Calculated properties

Formula	Symmetry	System	Theory	Result
GeSi3O8	C2	-1.5% biaxial strain in the (001) plane	rigid-ion Morse (force field)	energy relative to the unstrained cell 0.906 meV/atom; mean in-plane stress, positive in tension -0.721 GPa
InGa2PAs2	P3m1	uniaxial ε_[1-100] = -3.6%, ε_⊥ = 0	GFN1-xTB (tight binding)	energy relative to the unstrained cell 10.25 meV/atom; uniaxial stress, positive in tension -3.863 GPa
bismuth(III) sulfide	R-3m	under biaxial strain of -1.5% in the (0001) plane	r²SCAN+D3(BJ)	energy relative to the unstrained cell 4.131 meV/atom; mean in-plane stress, positive in tension -1.660 GPa
SnGe7Si4	Cm	under biaxial strain of -0.75% in the (010) plane	GGA-PBE	energy relative to the unstrained cell 1.365 meV/atom; mean in-plane stress, positive in tension -1.189 GPa
GaAlO3	Cm	under biaxial strain of -1% in the (001) plane	MACE-MPA-0 (machine-learned potential)	energy relative to the unstrained cell 2.291 meV/atom; mean in-plane stress, positive in tension -3.567 GPa
ordered Hf0.5Ti0.5O2	P2_1	+1% [100] uniaxial strain	GGA-PBE	energy relative to the unstrained cell 0.695 meV/atom; uniaxial stress, positive in tension 2.318 GPa
24R-silicon carbide	R3m	under biaxial strain of -1.2% in the (0001) plane	MEAM (force field)	energy relative to the unstrained cell 5.137 meV/atom; mean in-plane stress, positive in tension -6.683 GPa
Fe2PtNi	Pmm2	under biaxial strain of -1% in the (010) plane	CHGNet 0.3.0 (machine-learned potential)	energy relative to the unstrained cell 0.863 meV/atom; mean in-plane stress, positive in tension -1.014 GPa
SnPb2S3	I4/mmm	-1.5% [001] uniaxial strain	GGA-PBE	energy relative to the unstrained cell 2.436 meV/atom; uniaxial stress, positive in tension -1.994 GPa
HfZrSn4S12	-	sheet, +4% uniaxial strain along a shortest lattice vector	MACE-MPA-0 (machine-learned potential)	energy relative to the unstrained cell 11.98 meV/atom; uniaxial stress, positive in tension 2.309 N/m
ordered W0.25Mo0.75S2	P-6m2	under biaxial strain of +1% in the (0001) plane	PET-OMat-S+D3(BJ) (machine-learned potential)	energy relative to the unstrained cell 2.826 meV/atom; mean in-plane stress, positive in tension 2.562 GPa
In4GaAl3N8	Cm	under biaxial strain of -0.5% in the (001) plane	PET-OMat-S (machine-learned potential)	energy relative to the unstrained cell 0.541 meV/atom; mean in-plane stress, positive in tension -1.341 GPa